{"compound": "gas-phase dissociative ionization e⁻ + Sc(iPr)Cl2 → Sc(iPr)Cl⁺ + Cl + 2 e⁻", "method": "CCSD(T)//ωB97X-D3(BJ)", "remark": "not checked against measurements", "thermodynamic energy threshold E_thr at 0 K [eV]": 11.26}
{"compound": "gas-phase dissociative electron attachment e⁻ + ScCp2H → ScCpH + Cp⁻", "method": "r2SCAN-D4//ωB97X-D3(BJ)", "remark": "not checked against measurements", "thermodynamic energy threshold E_thr at 0 K [eV]": 2.69}
{"compound": "gas-phase dissociative electron attachment e⁻ + CoFCl(tmeda) → CoCl(tmeda) + F⁻", "system": "tmeda: tetramethylethylenediamine", "method": "PBE0-D3(BJ)//ωB97X-D3(BJ)", "remark": "not checked against measurements", "thermodynamic energy threshold E_thr at 0 K [eV]": 1.90}
{"compound": "the gas-phase dissociative electron attachment e⁻ + RhCp(vtms) → Rh(vtms)⁻ + Cp", "system": "vtms: vinyltrimethylsilane", "method": "PBE0-D3(BJ)//ωB97X-D3(BJ)", "remark": "not checked against measurements", "thermodynamic energy threshold E_thr at 0 K [eV]": 2.81}
{"compound": "e + BCl₃(THF) → BCl₂(THF) + Cl⁻ (dissociative attachment, gas phase)", "system": "thf: tetrahydrofuran", "method": "CCSD(T)//ωB97X-D3(BJ)", "remark": "not checked against measurements", "thermodynamic energy threshold E_thr at 0 K [eV]": 1.48}
{"compound": "gas-phase dissociative electron attachment e⁻ + La(NHMe)3 → La(NHMe)2⁻ + NHMe", "method": "CCSD(T)//ωB97X-D3(BJ)", "remark": "not checked against measurements", "thermodynamic energy threshold E_thr at 0 K [eV]": 2.87}
{"compound": "gas-phase dissociative electron attachment e⁻ + LaCp2(SiH3) → LaCp(SiH3) + Cp⁻", "method": "ωB97M-V//ωB97X-D3(BJ)", "remark": "not checked against measurements", "thermodynamic energy threshold E_thr at 0 K [eV]": 2.77}
{"compound": "gas-phase dissociative ionization e⁻ + Mg(EtCp)F → MgF⁺ + EtCp + 2 e⁻", "method": "CCSD(T)//ωB97X-D3(BJ)", "remark": "not checked against measurements", "thermodynamic energy threshold E_thr at 0 K [eV]": 11.33}